{"compound": "baddeleyite (zirconium oxide)", "system": "La_{Zr} defect, charge 0, spin 1/2, about C1 symmetry, nucleus: Zr with 7 O at 2.06 to 2.26 Å, 6.83 Å from the atom with the most spin", "method": "PBEsol on HSE06 geometries", "remark": "a lower, rearranged state exists", "quadrupolar coupling constant of ⁹¹Zr [MHz]": -21.8, "spin density integrated over the atom's Voronoi cell [electrons]": 0.000}
{"compound": "ordered Hf0.5Zr0.5O2", "space_group": "Pc", "system": "C_{O} defect, polar orthorhombic phase, Hf and Zr in alternate (001) planes, charge +3, spin 1/2, on the O site with 2 Hf and 2 Zr at a mean 2.19 Å, about C1 symmetry, nucleus: Zr with 6 O at 2.06 to 2.19 Å and 1 C at 2.32 Å, 2.32 Å from the atom with the most spin", "method": "hybrid DFT (HSE06)", "quadrupolar coupling constant of ⁹¹Zr [MHz]": 18.6, "electric field gradient asymmetry parameter": 0.16, "spin density integrated over the atom's Voronoi cell [electrons]": 0.077, "integrated s spin density inside the atomic PAW sphere [electrons]": 0.007, "p-orbital spin population in the atom's PAW sphere [electrons]": 0.002, "atomic d spin population ρ_d (PAW sphere) [electrons]": 0.054}